Simulation summary

ZnGeP2 (P-4m2), +2% biaxial strain in the (001) plane | r2SCAN | ε_zz (z normal to the (001) plane) -1.742 %
B2AsN (P-4m2), +1% biaxial strain in the (001) plane | HSE06 | ε_zz (z normal to the (001) plane) -0.451 %
CuGaCl4 (I-4), +2% biaxial strain in the (001) plane | r2SCAN | ε_zz (z normal to the (001) plane) -1.718 %
CdSiN2 (I-42d), biaxially strained by -1.5% in the (001) plane | r2SCAN | ε_zz (z normal to the (001) plane) 2.043 %
WZnAl2 (I-4m2), +2% biaxial strain in the (001) plane | r2SCAN | ε_zz (z normal to the (001) plane) -0.965 %
Nb3Te2 (I4/mmm), +2% biaxial strain in the (001) plane | r2SCAN+D3(BJ) | ε_zz (z normal to the (001) plane) -1.153 %
stannite Cu2ZnGeSe4 (I-42m), biaxially strained by -1% in the (001) plane | r2SCAN | ε_zz (z normal to the (001) plane) 1.195 %
CaC2-type SrC2, biaxially strained by -1.5% in the (001) plane | HSE06 | ε_zz (z normal to the (001) plane) 0.278 %
CaMgZn2Al (I-4m2), biaxially strained by -0.75% in the (001) plane | r2SCAN | ε_zz (z normal to the (001) plane) 0.623 %
In2AlAsSb2 (I-4m2), biaxially strained by +4.5% in the (001) plane | r2SCAN | ε_zz (z normal to the (001) plane) -4.788 %
MgCu2GeTe4 (I-42m), biaxially strained by +1.5% in the (001) plane | r2SCAN | ε_zz (z normal to the (001) plane) -1.819 %
Co2HfGa (P4/mmm), +3% biaxial strain in the (001) plane | r2SCAN | ε_zz (z normal to the (001) plane) -4.929 %
TaNbWMo (I4/mmm), biaxially strained by -0.5% in the (001) plane | r2SCAN | ε_zz (z normal to the (001) plane) 0.448 %
Ti3Zn2Ga (P4/mmm), biaxially strained by -1.5% in the (001) plane | r2SCAN | ε_zz (z normal to the (001) plane) 1.818 %
Pb2TiNbO6 (P4/mmm), biaxially strained by -1% in the (001) plane | r2SCAN | ε_zz (z normal to the (001) plane) 0.750 %
BaS2 (I4/mcm), biaxially strained by +1% in the (001) plane | r2SCAN | ε_zz (z normal to the (001) plane) -0.650 %
FePt2Ni (P4/mmm), biaxially strained by -0.5% in the (001) plane | r2SCAN | ε_zz (z normal to the (001) plane) 0.589 %
ScSnTe (P4/nmm), biaxially strained by -1% in the (001) plane | PBEsol | ε_zz (z normal to the (001) plane) 0.597 %
Mg2Y6Ga3Si (I4mm), biaxially strained by -0.8% in the (001) plane | r2SCAN | ε_zz (z normal to the (001) plane) 1.027 %
Ge5C3 (Cm), +2% biaxial strain in the (001) plane | r2SCAN (remark: doubtful: two programs disagree under PBEsol) | ε_zz (z normal to the (001) plane) -1.247 %
VNi6Bi (P4/mmm), biaxially strained by -3% in the (001) plane | r2SCAN | ε_zz (z normal to the (001) plane) 3.588 %
ordered Mg0.5Hg0.5Te (P-4m2), biaxially strained by -0.5% in the (001) plane | HSE06 | ε_zz (z normal to the (001) plane) 0.664 %
Cd2OTe (I-42d), biaxially strained by +1.5% in the (001) plane | r2SCAN | ε_zz (z normal to the (001) plane) -2.407 %
SrRuP (P4/nmm), biaxially strained by -2.4% in the (001) plane | r2SCAN | ε_zz (z normal to the (001) plane) 1.878 %